compound, symmetry, method, calculated smallest direct gap [eV]
trigonal SrMg2P2, "P-3m1, trigonal", HSE06 hybrid DFT, 3.009